Computed values

When an O atom (neighbours Ga at 1.89 Å (which has 4 O), Zn at 1.92 Å (4 O), Zn at 2.12 Å (4 O), In at 2.29 Å (4 O); 3.18 Å from the defect) at an O vacancy (charge +1; the missing O was bonded to 2 In and 1 Zn; nearest metals Zn at 1.9 Å, In at 2.2 Å, In at 2.5 Å, Zn at 2.8 Å and Zn at 3.1 Å) in amorphous InGaZnO4 (cooled at 270 K/ps) is calculated with LAK on r2SCAN geometries (remark: not checked against measurements; a learned potential made the glass; this form is never the stable one in HSE06), the ¹⁷O Fermi contact term is -85.0 MHz, the ¹⁷O hyperfine principal value (smallest in magnitude) is -73.0 MHz, the intermediate-magnitude principal component of the oxygen-17 hyperfine interaction is -73.0 MHz and the largest-magnitude principal value of the ¹⁷O hyperfine tensor is -109 MHz.